r²SCAN run on AgAu5Zn3 (P6_3/mcm, no. 193) finished: electrons per atom (filled shells, Ag 4d) = 9.9, band centre from the Fermi level (filled shells, Ag 4d) = -4.91 eV, electrons per atom (filled shells, Au 5d) = 9.8, band centre from the Fermi level (filled shells, Au 5d) = -4.79 eV, electrons per atom (filled shells, Zn 3d) = 10, band centre from the Fermi level (filled shells, Zn 3d) = -7.73 eV
r²SCAN run on VWCr2 (Fm-3m, no. 225) finished: electrons per atom (filled shells, V 3d) = 3.8, band centre from the Fermi level (filled shells, V 3d) = -1.66 eV, electrons per atom (filled shells, W 5d) = 5.0, band centre from the Fermi level (filled shells, W 5d) = -2.55 eV, electrons per atom (filled shells, Cr 3d) = 5.2, band centre from the Fermi level (filled shells, Cr 3d) = -1.77 eV
r²SCAN run on ScMnCoSi2 (I-4m2, no. 119) finished: electrons per atom (filled shells, Si 3p) = 3.2, band centre from the Fermi level (filled shells, Si 3p) = -3.81 eV
r²SCAN run on Pd4Au3In (I4/mmm, no. 139) finished: electrons per atom (filled shells, Pd 4d) = 9.4, band centre from the Fermi level (filled shells, Pd 4d) = -2.40 eV, electrons per atom (filled shells, Au 5d) = 9.7, band centre from the Fermi level (filled shells, Au 5d) = -4.07 eV, electrons per atom (filled shells, In 5s) = 1.2, band centre from the Fermi level (filled shells, In 5s) = -6.14 eV
r²SCAN run on PdAu2Ga4 (C2/m) finished: electrons per atom (filled shells, Pd 4d) = 9.3, band centre from the Fermi level (filled shells, Pd 4d) = -3.57 eV, electrons per atom (filled shells, Au 5d) = 9.5, band centre from the Fermi level (filled shells, Au 5d) = -5.25 eV, electrons per atom (filled shells, Ga 4s) = 1.3, band centre from the Fermi level (filled shells, Ga 4s) = -6.14 eV
r²SCAN+U run on MnSnO4 (I-4m2, no. 119) finished: electrons per atom (filled shells, Mn 3d) = 4.8, band centre from the Fermi level (filled shells, Mn 3d) = -3.98 eV, electrons per atom (filled shells, Sn 5s) = 0.6, band centre from the Fermi level (filled shells, Sn 5s) = -6.69 eV, electrons per atom (filled shells, Sn 5p) = 0.8, band centre from the Fermi level (filled shells, Sn 5p) = -4.31 eV
r²SCAN run on NbRuIrPt (Pmmm, no. 47) finished: electrons per atom (filled shells, Pt 5d) = 8.7, band centre from the Fermi level (filled shells, Pt 5d) = -4.46 eV
r²SCAN+rVV10 run on RbInSiTe4 (P2_1/m, no. 11) finished: electrons per atom (filled shells, Rb 4p) = 6.0, band centre from the valence band top (filled shells, Rb 4p) = -11.72 eV, electrons per atom (filled shells, In 5s) = 1.1, band centre from the valence band top (filled shells, In 5s) = -6.07 eV, electrons per atom (filled shells, In 5p) = 1.7, electrons per atom (filled shells, Si 3p) = 2.5
r²SCAN+rVV10 run on Sn3TeSe2 (Immm, no. 71) finished: electrons per atom (filled shells, Sn 5s) = 1.9, band centre from the Fermi level (filled shells, Sn 5s) = -6.51 eV, electrons per atom (filled shells, Sn 5p) = 1.8, electrons per atom (filled shells, Te 5s) = 1.8, band centre from the Fermi level (filled shells, Te 5s) = -11.87 eV, electrons per atom (filled shells, Te 5p) = 4.3
r²SCAN+rVV10 run on Ag2MgAsSe4 (I-4) finished: electrons per atom (filled shells, Ag 4d) = 9.8, band centre from the Fermi level (filled shells, Ag 4d) = -3.90 eV, electrons per atom (filled shells, As 4s) = 1.8, band centre from the Fermi level (filled shells, As 4s) = -11.75 eV, electrons per atom (filled shells, As 4p) = 2.7, electrons per atom (filled shells, Se 4p) = 4.8
r²SCAN run on Li4SnGeO6 (C2, no. 5) finished: electrons per atom (filled shells, Ge 4p) = 1.0, band centre from the valence band top (filled shells, Ge 4p) = -3.85 eV, electrons per atom (filled shells, O 2p) = 5.1, band centre from the valence band top (filled shells, O 2p) = -1.85 eV
r²SCAN run on Au14GaSb (Amm2, no. 38) finished: electrons per atom (filled shells, Sb 5s) = 1.9, band centre from the Fermi level (filled shells, Sb 5s) = -9.35 eV, electrons per atom (filled shells, Sb 5p) = 3.4, band centre from the Fermi level (filled shells, Sb 5p) = -4.27 eV
r²SCAN run on LaAg5Al2 (Immm, no. 71) finished: electrons per atom (filled shells, La 5d) = 2.2, band centre from the Fermi level (filled shells, La 5d) = -1.97 eV, electrons per atom (filled shells, La 4f) = 0.1, band centre from the Fermi level (filled shells, La 4f) = -1.55 eV, electrons per atom (filled shells, Ag 4d) = 9.8, band centre from the Fermi level (filled shells, Ag 4d) = -5.13 eV
r²SCAN run on Er2O2(CN2) (P-3m1, no. 164) finished: electrons per atom (filled shells, Er 5d) = 1.2, band centre from the valence band top (filled shells, Er 5d) = -3.01 eV, electrons per atom (filled shells, C 2p) = 1.9, band centre from the valence band top (filled shells, C 2p) = -4.59 eV, electrons per atom (filled shells, O 2p) = 4.9, band centre from the valence band top (filled shells, O 2p) = -2.20 eV
r²SCAN run on La2BeSiN (P2_1/m, no. 11) finished: electrons per atom (filled shells, La 5d) = 1.8, band centre from the Fermi level (filled shells, La 5d) = -2.21 eV, electrons per atom (filled shells, La 4f) = 0.2, band centre from the Fermi level (filled shells, La 4f) = -2.08 eV, electrons per atom (filled shells, Si 3p) = 3.0, band centre from the Fermi level (filled shells, Si 3p) = -1.73 eV
r²SCAN+rVV10 run on K2CuVSe4 (Fddd, no. 70) finished: electrons per atom (filled shells, Se 4p) = 4.7, band centre from the valence band top (filled shells, Se 4p) = -2.40 eV